DFT results

With r2SCAN+D3(BJ), we obtain for monoclinic C6Br6 in P21/c (remark: doubtful) a harmonic mean of the directional hole effective masses of 1.552 m0.
Calculations on triclinic Pb2Sn4Zn2SeS7 in P1 with GGA-PBEsol yield a harmonic mean of the directional hole effective masses of 0.365 m0.
Calculations on zinc blende cadmium(II) sulfide in F-43m (uniaxial strain ∥ [110]: +3%) with LDA yield a harmonic mean of the directional hole effective masses of 0.254 m0, an energy difference ΔE with respect to the unstrained lattice of 3.441 meV/atom and a uniaxial stress σ (positive in tension) of 1.554 GPa. As measured, unstrained CdS (wurtzite, P63mc) has a hole mass of 0.8 m_e.
With HSE06, we obtain for cubic NaSrHgBi in F-43m (-4.5% biaxial strain in (001), no Poisson relaxation) (remark: doubtful) a harmonic mean of the directional hole effective masses of 0.233 m0.
Calculations on monoclinic Si3C4 in C2/m (+1.5% shear deformation between [100] and [010]) with GGA-PBEsol yield a harmonic mean of the directional hole effective masses of 0.455 m0, an energy difference ΔE with respect to the unstrained lattice of 1.375 meV/atom and a shearing stress of 2.954 GPa.
Calculations on BaSiSe3 in C2/m with GLLB-SC (remark: doubtful) yield a harmonic mean of the directional hole effective masses of 1.201 m0.
Calculations on triclinic C4H20B4Cl2P2O6 in P-1 with rVV10 (remark: doubtful) yield a harmonic mean of the directional hole effective masses of 3.765 m0.
With WC, we obtain for KIBr2 in P63/mmc (remark: doubtful) a harmonic mean of the directional hole effective masses of 2.019 m0.
With GGA-PBEsol, we obtain for Y3InS6 in Cmc21 (-1.5% uniaxial strain along [100]) (remark: doubtful) a harmonic mean of the directional hole effective masses of 0.594 m0.
With r²SCAN, we obtain for ZrGe2O6 in P-31m a harmonic mean of the directional hole effective masses of 1.921 m0, an isotropic shear modulus μ (Hill approximation) of 126.0 GPa, a VRH-averaged elastic modulus E of 320.7 GPa, an elastic stiffness constant C11 of 423.5 GPa and an elastic stiffness constant C12 of 169.5 GPa.
Calculations on orthorhombic Cs3NbO4 in Imm2 (+1.5% biaxial strain in (001), no Poisson relaxation) with r²SCAN (remark: doubtful) yield a harmonic mean of the directional hole effective masses of 5.162 m0.
With TASK, we obtain for triclinic C20H10N2 in P-1 a harmonic mean of the directional hole effective masses of 3.090 m0.
With GLLB-SC, we obtain for triclinic C12H14Cl4N4O2Pt in P-1 (remark: doubtful) a harmonic mean of the directional hole effective masses of 4.847 m0.
Calculations on a sheet of Sn2SeTe with rev-vdW-DF2 yield a harmonic mean of the directional hole effective masses of 0.095 m0.
With LMBJ, we obtain for orthorhombic ScBiO4 in Cmmm a harmonic mean of the directional hole effective masses of 2.149 m0.
Calculations on orthorhombic barium titanium oxide (BaTiO3) in Amm2 (+1.8% shear deformation between [001] and [010]) with HISS+SOC (remark: doubtful) yield a harmonic mean of the directional hole effective masses of 1.187 m0.